Calculated properties

formula, space group, functional, average nearest-neighbor distance around Li (CN = 12) [Å]
LiMg₃Sc₄Pt₄, "P1̄, #2", r2SCAN meta-GGA, 2.924